* tetragonal Ti3Te2 [I4/mmm], two-dimensional crystal, 1-layer slab: HSE06+D3(BJ) DOS near EF (about ±0.2 eV) 0.443 states/eV per atom
* Mg2Pb2S3Se [Pm], Br substituting for S (site 3 of 3), 1 in 12: r2SCAN+rVV10 substitution energy 0.9 eV
* hexagonal YCuIn [P-62m]: HSE06 (remark: doubtful) DOS near EF (about ±0.2 eV) 0.347 states/eV per atom
* monoclinic InAlSe3 [Cc]: r2SCAN electron band mass 0.21 m₀
* β-MoGe2 [I4/mmm], Na substituting for Ge, 1 in 18: HSE06 DOS near EF (about ±0.4 eV) 0.317 states/eV per atom
* hexagonal zirconium(II) oxide(10-10) slab, 12.1 Å thick film: HSE06 E_vac − EF 3.7 eV
* trigonal MnTa2S4Se2 [P3m1], zirconium incorporated on the tantalum sublattice (site 1 of 2), 1 out of 8: PBEsol (remark: not the ground state) DOS near EF (about ±0.4 eV) 0.604 states/eV per atom, spin polarization ratio near the Fermi energy -1.97 %, total spin moment per cell 10.4 Bohr magnetons, largest atomic spin magnetic moment 3.139 Bohr magnetons
* orthorhombic Ni2AgSn(100) slab [Ama2], 8.8 Å thick film: rMS-RPBEl (remark: doubtful: it includes the strain energy of another functional's geometry) surface formation energy 0.9 J m⁻²
* m-lanthanum orthoniobate, antimony incorporated on the niobium sublattice, 1 out of 4: PBEsol substitution energy 5.0 eV
* triclinic MnBiVO5 [P-1], tin incorporated on the vanadium sublattice, 1 out of 4: PBEsol+DMFT largest paramagnetic-state d-shell local moment at long times 4.822 Bohr magnetons, instantaneous d-shell moment (maximum over sites) 4.841 Bohr magnetons
* trigonal Ba3HfFe2O9 [P-3m1], neutral oxygen vacancy (next to 1 Fe and 1 Hf), 30-atom host supercell, chemical potentials taken from the elemental phases: PBEsol E_f 2.7 eV
* Nb4RhPt3 [P4/mmm], (110) surface, 7.9 Å film: PET-OMAD-S (machine-learned potential) surface formation energy 2.5 J m⁻²
* rhombohedral Sr2CuGa(11-20) slab [R3m], 8.7 Å thick film: r2SCAN average nearest-neighbour interatomic distance 2.777 Å, distance between the top and bottom atomic planes of the slab 6.502 Å, minimum nearest-neighbour distance 2.419 Å
* Rh3Ni4, (001) film, about 12 Å thick ({100} on the underlying cubic axes), with Co for the outermost Rh: r2SCAN E_vac − EF 4.3 eV
* orthorhombic TaSn2(010) slab [Fddd], 9.8 Å thick film: r2SCAN DOS near EF (about ±0.2 eV) 0.571 states/eV per atom
* tetragonal La2Ir4AlSn3 [P-4m2], neutral aluminum-on-iridium antisite defect (site 3 of 3), 30 atoms per supercell: r2SCAN DOS near EF (about ±0.4 eV) 0.492 states/eV per atom
* orthorhombic SrNi5P2 [Immm]: PET-OMat-S (machine-learned potential) lowest q = 0 optical phonon frequency ν_opt (minus sign if imaginary) 78.08 cm⁻¹
* B19 WIr(001) slab [Pmma], 19.2 Å thick film: LDA E_vac − EF 5.4 eV
* orthorhombic Sn2OFBr [Cmme]: r2SCAN+D3(BJ)-ATM volume 20 A^3/atom
* tetragonal W4Rh5Zn(101) slab [P4/mmm], 5.4 Å thick film: PBEsol surface formation energy 3.2 J m⁻²
* orthorhombic CaCuPtO4 [Imma], chlorine incorporated on the oxygen sublattice (4-fold site), 1 out of 16: PBEsol (remark: doubtful: the moment doesn't fit the electron count, so bands are partly filled on this k-mesh) theoretical width of the largest electronic gap close to EF 0.237 eV, theoretical gap between the highest occupied and lowest unoccupied levels 0.000 eV
* tetragonal CoCu2Al2 [I4/mmm]: PBEsol DOS near EF (about ±0.4 eV) 0.796 states/eV per atom, spin polarization ratio near the Fermi energy -52.50 %, largest atomic spin magnetic moment 1.454 Bohr magnetons
* tetragonal Ba4SrZn5(101) slab [P4/mmm], 11.6 Å thick film: rev-vdW-DF2 (remark: doubtful: it includes the strain energy of another functional's geometry) surface formation energy 0.7 J m⁻²
* monoclinic BaTiS4(001) slab [C2/c], 13.9 Å thick film: r2SCAN+D3(BJ) theoretical smallest direct gap 1.658 eV